Task: estimate the SG4 result for MgPd6Ta (space group P4/mmm, No. 123).
Answer: density of electronic states g(E) within roughly 0.2 eV on either side of the Fermi level 0.457 states/eV per atom

Q: What does DFT (PBEsol) give for Ba2AuO3 (space group Immm)?
A: The theoretical E_g is 0.00 eV.

Q: What does SOGGA give for Ba3MgO (space group Pm-3m, No. 221) (-2% (001) biaxial strain)?
A: The lowest zone-center optical phonon frequency (negative if imaginary) is -56.94 1/cm.

Q: What does r2SCAN meta-GGA give for GeMg4Mn4Si3 (space group I4mm, No. 107) (remark: not the ground state)?
A: The lattice parameter a is 5.449 angstrom, the lattice parameter c is 12.88 angstrom, the crystallographic density D_x is 4.114 g/cm^3, the avg. NN distance r_NN is 2.547 angstrom and the Si–neighbour distance averaged over the 4 closest atoms is 2.426 angstrom.

Task: estimate the DFT (PBEsol) result for F2O3Sr4 (space group C2/m, No. 12).
Answer: E_form -3.12 eV/atom

Q: What does LC-ωPBE give for ZnCd5Se2Te4 (space group P3m1)?
A: The theoretical minimum direct band gap is 5.529 eV.

Q: What does DFT (PBEsol) give for O6RuSr2Tl (space group Fm-3m, No. 225) (remark: not the ground state)?
A: The theoretical E_g is 0.00 eV.

Task: estimate the OFR2 result for Ba2BiO6Sn (space group Fm-3m, No. 225).
Answer: density of electronic states g(E) within roughly 0.2 eV on either side of the Fermi level 0.109 states/eV per atom